{"formula": "Tl2AgAlCl6", "sg": "P-3m1", "xc": "r2SCAN+rVV10", "average Bader volume per Tl atom [Å³]": 32.9, "average Bader volume per Ag atom [Å³]": 19.9, "average Bader volume per Al atom [Å³]": 4.2, "average Bader volume per Cl atom [Å³]": 28.5}
{"formula": "V3W2Mo3", "sg": "Immm", "xc": "DFT-r2SCAN", "average Bader volume per V atom [Å³]": 10.7, "average Bader volume per W atom [Å³]": 16.9, "average Bader volume per Mo atom [Å³]": 17.4}
{"formula": "BaPd2Si4", "sg": "I4/mmm", "xc": "DFT-r2SCAN", "average Bader volume per Ba atom [Å³]": 26.7, "average Bader volume per Pd atom [Å³]": 23.6, "average Bader volume per Si atom [Å³]": 18.8}
{"formula": "Sc3Cu4Si4", "sg": "Immm", "xc": "DFT-r2SCAN", "average Bader volume per Sc atom [Å³]": 11.2, "average Bader volume per Cu atom [Å³]": 15.6, "average Bader volume per Si atom [Å³]": 18.5}
{"formula": "Sc2NiGa", "sg": "Fm-3m", "xc": "DFT-r2SCAN", "average Bader volume per Sc atom [Å³]": 11.4, "average Bader volume per Ni atom [Å³]": 21.8, "average Bader volume per Ga atom [Å³]": 24.3}
{"formula": "Pt9Ga2Sb", "sg": "P4/mmm", "xc": "DFT-r2SCAN", "average Bader volume per Pt atom [Å³]": 16.7, "average Bader volume per Ga atom [Å³]": 10.4, "average Bader volume per Sb atom [Å³]": 14.7}
{"formula": "NaCuC2", "sg": "P4/mmm", "xc": "DFT-r2SCAN", "average Bader volume per Na atom [Å³]": 9.8, "average Bader volume per Cu atom [Å³]": 24.1, "average Bader volume per C atom [Å³]": 17.1}
{"formula": "NaLi5Cl6", "sg": "C2/m", "xc": "DFT-r2SCAN", "average Bader volume per Na atom [Å³]": 8.3, "average Bader volume per Li atom [Å³]": 3.7, "average Bader volume per Cl atom [Å³]": 30.8}